We ran a mean-field microkinetic model on optB88-vdW//rev-vdW-DF2 (worse than guessing on published processes) on thermally driven ALD of Rh on rhodium (111) by successive doses of (1,5-cyclooctadiene)(2,4-pentanedionato)rhodium, NH3 and H2 (doses: 10 Pa for 2 s then 100 Pa for 10 s then 100 Pa for 10 s, with 5 s purges, acac: acetylacetonate, cod: 1,5-cyclooctadiene) (remark: this model missed its lab check; the model has no sink for the precursor's carbon, so any that stays limits growth; self-limited growth, with solid C favoured) and found that its net growth per cycle (GPC) of Rh at 300 °C is 0.33 atoms/nm².
When the bond scission of adsorbed SiHF2 that gives SiF2* and H* on molybdenum (110) is calculated with optB88-vdW//rev-vdW-DF2 (remark: the same calculation in rev-vdW-DF2 missed its lab check), the forward activation barrier from the adsorbed reactant is 0.10 eV.
When an extra K atom in OSG (SiCOH) with a methyl group on every Si (charge state q = +1, lowest-energy site per supercell, averaged over supercells) is calculated with r2SCAN meta-GGA (remark: the glass is a bond-switching model), the K Bader charge is 0.89 e and the net magnetic moment (spin) is 0 μB.
We ran HSE06 ΔSCF on an N atom (bonded to 4 Ga at 1.94 to 1.96 Å; 5.0 Å from the defect's centre; 1.0 Å into the GaN from the interface at the N face (000-1) of GaN) at interstitial H (charge -1; 0.3 Å into the Al0.25Ga0.75N from the interface at the N face (000-1) of GaN) in a stack of commensurately strained Al0.25Ga0.75N on (0001) GaN (remark: atoms' shifts narrowly missed their lab check; one small model of the interface; the alloy is an ordered stand-in) and found that its ΔEB(N 1s) relative to the same atom in the defect-free system is -0.29 eV.
We ran LAK on r²SCAN geometries on a Zn atom (bonded to 4 O at 1.93 to 2.05 Å) in amorphous phase of In-Ga-Zn-O with 1:1:4 cation stoichiometry (pristine structure from quench run 2) (remark: such values missed their lab check; a learned potential made the glass) and found that its ⁶⁷Zn C_Q is -17.7 MHz.
We ran r²SCAN+rVV10 on the band of the O-H stretch of hydrogen-bonded OH bonded to Ta (one mode per cell) on a-Ta2O5 terminated by OH at an areal density of 4.7 nm⁻² (computational cell 1.3 nm² in area) (remark: not checked against measurements; one small patch, and a learned potential made the glass) and found that its IIR per cell (E ⊥ surface) is 1.1 km/mol.
We ran transition-state theory on rev-vdW-DF2//r²SCAN+rVV10 on the reaction [CHO2]* + Hf(NMe2)4 → NMe2* + [CHO2]Hf(NMe2)3 (Hf(NMe2)4 = tetrakis(dimethylamido)hafnium) at a full inhibitor layer of HCOOH (bound by HCOOH + OH* → CHO2* + H2O; 4.1 per nm²) on a-SiO2 with an OH site density of 4.1 sites/nm² (1.45 nm² supercell, gas pressure 10 Pa) (remark: not checked against measurements; an unconfirmed saddle; one patch of a glass that a learned potential made; the slab has a lower form; with estimated vibrations) and found that its log10 of the forward rate constant from the adsorbed state (s⁻¹) at 250 °C is 2.0.
We ran HISS on a Si dangling bond (backed by three Si) with added F near the interface of SiO2 on Si(001) (model 3) (at a depth of 0.9 Å in the Si from interface 2) (remark: one site in one model; the site was built around H, so may be tight; a lower structure may be missing; not checked against measurements) and found that its passivation energy relative to F2 molecules (negative if exothermic) with the Fermi level at Si midgap is -4.97 eV and its reaction energy for passivation by HF with release of 1/2 H2 (EF at Si mid-gap, negative = exothermic) is -1.93 eV.
We ran rev-vdW-DF2 on the band of the antisymmetric N-H stretch of NH2 bonded to Si (the lower in wavenumber of 2 such; 2 modes per cell) on amorphous Si3N4 surface terminated with 4.3 NH2 and 4.3 NH groups per nm² (computational cell 1.2 nm² in area) (remark: such values missed their lab check in r2SCAN+rVV10; one small patch, and a learned potential made the glass) and found that its intensity-weighted band centre (harmonic) is 3458 cm^-1.
When the reaction Al(NMe2)2* + F* + Ga(NMe2)3(g) → Al(NMe2)3* + GaF(NMe2)2(g) at the added Al atom (originally bonded to 5 F) on α-AlF3(01-12) with one added AlF3 unit (1.92 nm² cell) is calculated with RPBE//r²SCAN+rVV10 (remark: not checked against measurements), the reaction energy of the ligand's uptake is 0.72 eV.
We ran ωB97M-V//ωB97X-D3(BJ) on the gas-phase dissociative ionization e⁻ + SiH(OSiH3) → Si(OSiH3)⁺ + H + 2 e⁻ (remark: not checked against measurements) and found that its reaction threshold energy from thermochemistry at 0 K is 9.24 eV.
When gaseous In(allyl)2⁻ (anion of: bis(allyl)indium) is calculated with ωB97M-V//ωB97X-D3(BJ), the multiplicity of the most stable spin state is 1.
When the reaction O-H* + HfCp2Me2 → O-Hf(C5H5)2Me* + CH4 (HfCp2Me2 = bis(cyclopentadienyl)dimethylhafnium) at a full inhibitor layer of aniline (bound by aniline + OH* → C6H6N* + H2O; 4.2 per nm²) on amorphous HfO2 with 6.7 OH per nm² (1.19 nm² cell, gas at 10 Pa) is calculated with transition-state theory on optB88-vdW//r²SCAN+rVV10 (remark: not checked against measurements; from a constrained structure, not a true saddle; one patch of a glass that a learned potential made; the final products' energy is unknown; with estimated vibrations), the base-10 logarithm of the per-site net rate in s⁻¹ at 150 °C, assuming no competing reactions is -64.2, the base-10 logarithm of the per-site net rate in s⁻¹ at 250 °C, assuming no competing reactions is -52.4 and the base-10 logarithm of the per-site net rate in s⁻¹ at 350 °C, assuming no competing reactions is -44.4.
We ran LAK on r²SCAN geometries on an In atom (bonded to 4 O at 2.01 to 2.12 Å) in amorphous InGaZnO4 cooled from the melt at 3 K/ps (pristine structure from quench run 2) (remark: such values missed their lab check, which had only other elements; a learned potential made the glass) and found that its ¹¹⁵In NQCC (C_Q) is -293 MHz.
We ran rev-vdW-DF2 on Mo(CH3NCH2) adsorbed on Si-terminated hexagonal MoSi2(10-11) and found that its shortest adsorbate-to-substrate Mo–Si bond distance is 2.36 Å, its minimum Mo-Mo bond length between adsorbate and surface is 2.67 Å, its shortest adsorbate-to-substrate C–Si bond distance is 1.95 Å, its maximum C-H bond length within the adsorbate is 1.11 Å, its d(Mo–N) in the adsorbate is 1.97 Å and its d(C–N) in the adsorbate is 1.46 Å.
We ran r²SCAN+SOC + Boltzmann transport with a constant relaxation time on the Ca-Zn-Pb compound CaZnPb in P63/mmc (structure optimized with r2SCAN) (remark: the same calculation in r2SCAN missed its lab check on Hall coefficients for a constant mean free path; the mean Hall coefficient's sign depends on the scattering that is assumed; so anisotropic that a polycrystal's value can lie far from the mean) and found that its ordinary Hall effect (OHE) coefficient in a weak a-axis magnetic field at 295 K (negative for electrons) is 13.9 ×10⁻¹⁰ m³/C, its ordinary Hall resistivity per unit field ρH/B at 295 K for weak B along c (negative for electron-like conduction) is 0.959 ×10⁻¹⁰ m³/C and its ordinary RH at 295 K (low-field limit, directional average, negative if electron-like) is 9.61 ×10⁻¹⁰ m³/C.
When HCl on the Al/Sc-terminated (111) surface of Al3Sc is calculated with r²SCAN+rVV10//rev-vdW-DF2 (remark: the same calculation in rev-vdW-DF2 missed its lab check; some starts fell apart, so it may be short-lived), the adsorption energy E_ads (negative = bound) is -0.39 eV.
We ran r²SCAN+rVV10//rev-vdW-DF2 on the reaction Ru(Cp)* → Ru(cyclo[CCHCHCHCH])* + H* on Ru(0001) precovered with 3.9 O per nm² (slab area 1.02 × 10⁻¹⁴ cm² per cell) (remark: the same calculation in rev-vdW-DF2 missed its lab check on clean surfaces' barriers) and found that its forward activation barrier from the adsorbed reactant is 0.97 eV, its reverse activation barrier from the separately adsorbed products is 0.39 eV and its transition-state destabilisation relative to the clean surface, both energies referenced to the gas (positive = less stable) is 0.62 eV.
We ran DFT (PBEsol) on halite-type AlN with scandium replacing 25% of the host cations (zero stress, one Al36Sc12N48 special quasirandom structure (SQS)) and found that its a-axis lattice constant is 4.171 Å.
We ran r2SCAN meta-GGA on an In atom (bonded to 6 O; 3.03 Å from the defect) at interstitial H (charge -1; as H on metal; nearest metals In at 1.8 Å, In at 2.1 Å, Ga at 2.9 Å, In at 3.0 Å and Ga at 3.4 Å) in amorphous In-Ga-Zn oxide (In:Ga:Zn = 2:3:1) (remark: such values missed their lab check, which had only other elements; a learned potential made the glass; usually not the lowest form at this charge) and found that its ¹¹⁵In NQCC (C_Q) is -149 MHz and its ηQ is 0.61.
We ran RPBE-D3//r²SCAN+rVV10 on SiF4 adsorbed on an amorphous Al2O3 surface carrying 7.2 F per nm² (coverage 0.90 × 10¹⁴ cm⁻², molecular state) (remark: not checked against measurements; one small patch, and a learned potential made the glass; the surface is metastable, as it has a lower form; at best metastable, as a reacted form is lower in r2SCAN+rVV10; a bond of the surface opens) and found that its adsorption energy (negative if bound) is -0.65 eV.
We ran harmonic transition-state theory on RPBE//rev-vdW-DF2 on HCO_ads → CH_ads + O_ads on silicon-terminated NiSi2(111) and found that its log10(k1/s⁻¹), forward step, T = 200 °C is 0.4, its log10(k1/s⁻¹), forward step, T = 300 °C is 2.7, its log10(k1/s⁻¹), forward step, T = 400 °C is 4.3 and its log10 kb (s⁻¹ per site, unit coverages) at 300 °C is 1.3.
When an Al atom (bonded to 4 O at 1.79 to 1.84 Å; 2.2 Å from the defect's centre; 4.6 Å into the amorphous Al2O3 from the interface) at an O vacancy (charge +2; 4.5 Å into the amorphous Al2O3 from the interface) in a stack of Al2O3 on the cation-terminated (001) face of In0.5Ga0.5As is calculated with r²SCAN ΔSCF on HSE06 geometries (remark: atoms' shifts narrowly missed their lab check; one small model of the interface; the alloy is an ordered stand-in; the frozen core made Al's shifts 12% off in test molecules), the ΔEB(Al 2p) relative to the same atom in the defect-free system is 1.16 eV.
When the reaction P-O + H2O → P-OH + H-O of one molecule with one P-O bond in BPSG oxide with atomic ratios B/Si = 3/14 and P/Si = 2/14 (simulation cell Si28B6P4O75) (at the saddle point for cleavage of one representative 1.56 Å bond between the attacked P, bound to 4 O, and the leaving O, bridging 1 P and 1 Si at 151°) is calculated with r²SCAN+rVV10 (remark: the glass is a bond-switching model; other bonds change too; the highest of 2 saddles; the H passes by way of another atom; a higher saddle may lie on the way), the imaginary vibrational frequency with the remaining glass atoms frozen is 700 cm^-1, the P(attacked)–O(leaving) distance is 1.59 Å, the distance between the attacked P and the O of the molecule is 2.11 Å, the internuclear distance r from the transferred H to the O of the attacking molecule is 1.37 Å and the leaving O–transferred H separation is 3.22 Å.